First-principles data

According to LAK on r2SCAN geometries, a Zn atom (bonded to 4 O; to 5 O without the defect; 3.35 Å from the defect) at interstitial H (charge -1; as a hydroxyl; nearest metals Ga at 2.2 Å, Zn at 2.4 Å, In at 2.7 Å, Ga at 2.8 Å and Zn at 2.9 Å) in low-density amorphous InGaZnO4 (5.53 g/cm³) (remark: such values missed their lab check; a learned potential made the glass; metals trap two of the electrons, and in HSE06 such forms are almost never as stable as charge +1; includes a lasting rearrangement of the glass) has a ⁶⁷Zn quadrupolar coupling constant C_Q of 12.9 MHz.